Mn2CoGe (F-43m, no. 216), +1.5% shear strain between [110] and [001] by r2SCAN meta-GGA (remark: doubtful: the run may have ended in a false, metastable or unconverged electronic or spin state) -> lowest optical phonon at the zone centre (negative if imaginary) 146.7 cm⁻¹
BeHgGe2As4 (I-42m, no. 121) by r2SCAN meta-GGA (remark: without LO-TO splitting) -> top optical phonon 504 cm⁻¹
In5AlP2As4 (R3, no. 146) by HSE06 hybrid DFT -> energy of formation -0.39 eV per atom
SnHfO4 (Pmmm, no. 47) by HSE06 hybrid DFT -> computed smallest direct gap 3.840 eV